Computed values

1. BeCuAgSnTe4 [I-4]: LMBJ hole eff. mass (directional harmonic avg.) 0.266 mₑ
2. Ag2LaAs2 [P-3m1]: r2SCAN+SOC atomic volume 23 Å³/atom
3. Mg7BeSe8 [P3m1]: DFT (PBEsol) heat of formation -1.1 eV atom⁻¹
4. Cd2HgBeS4 [Pmm2]: hybrid DFT (HSE06) ρ_calc 5.249 g cm⁻³, mean nearest-neighbour distance 2.332 Å, lattice parameter along the a axis 3.925 Å, unit-cell parameter b 7.950 Å, c-axis lattice parameter 5.705 Å, average Be-site bond length (4 nearest neighbors) 2.181 Å
5. CdI2-type tin(IV) selenide, +1.12% shear strain between [11-20] and [0001]: optB88-vdW (remark: without LO-TO splitting) highest Γ-point phonon frequency 226 cm⁻¹
6. Nb2W2MoC5 [P3m1]: DFT (r2SCAN) lattice parameter along the a axis 2.962 Å, c-axis lattice parameter 14.26 Å, ρ_calc 10.88 g cm⁻³, mean nearest-neighbour distance 2.201 Å
7. Y6MoO12 [R-3], -1.5% uniaxial strain along [11-20]: DFT (PBEsol) atomic volume 13 Å³/atom
8. Cs2CdH4 [I4/mmm]: DFT (PBEsol) (remark: without LO-TO splitting) highest Γ-point phonon frequency 1060 cm⁻¹
9. boron monoselenide [R-3m]: r2SCAN+rVV10 atomic volume 16 Å³/atom
10. zinc-blende beryllium selenide [F-43m], at 20 GPa: hybrid DFT (HSE06) calculated lowest direct bandgap 6.019 eV; vs experiment: BeSe (zincblende, F-43m) at ambient pressure: smallest direct gap = 5.5 eV (direct gap at zone centre)
11. Ga4C2SSe [I-4]: PBE0 calculated lowest direct bandgap 2.909 eV
12. Mg2In2S3Te2 [P-3m1]: HSE06+D3 ρ_calc 4.447 g cm⁻³, mean nearest-neighbour distance 2.558 Å, lattice parameter along the a axis 4.047 Å, c-axis lattice parameter 16.57 Å, average In-site bond length (first coordination sphere) 2.373 Å